TiSiC2 (P3m1), -0.8% uniaxial strain along [11-20] by DFT (PBEsol) -> V/N 11.6 Å^3/atom
SnPb2S3 (I4/mmm, No. 139), -0.75% uniaxial strain along [001] by DFT (PBE) -> E(ε) − E(0) 0.592 meV per atom, tension-positive uniaxial stress -0.957 GPa
ZrTi2Si2Ge (Cmmm) by DFT (PBE) -> E_form -0.50 eV/atom
Cr3Ge (Pm-3n, No. 223), -3% uniaxial strain along [110] by r2SCAN meta-GGA -> electronic DOS in a window of about ±0.2 eV centered on the Fermi energy 0.703 states/eV per atom, E(ε) − E(0) 12.64 meV per atom, tension-positive uniaxial stress -11.69 GPa
PtAg3 (Pm-3m, No. 221) by DFT (PBE) -> V/N 17.1 Å^3/atom
NaAs (P4/mmm), on the lattice of NaSb by rSCAN -> electronic DOS in a window of about ±0.2 eV centered on the Fermi energy 0.429 states/eV per atom, Fermi-surface average of vF 8.759 10⁵ m/s
InGa3Se2S2 (P3m1, No. 156), at 4.5 GPa by PBE+D3(BJ) -> length of lattice vector a 3.662 Å, c-axis lattice parameter 15.12 Å, crystal density 5.165 g/cm³, mean distance to the closest neighbouring atom 2.423 Å, smallest first-neighbour distance of selenium 2.439 Å, maximum first-shell bond length around selenium 2.440 Å
ordered Mg0.5Cd0.5Se (P3m1, No. 156) by r2SCAN meta-GGA -> electron effective mass 0.16 m_e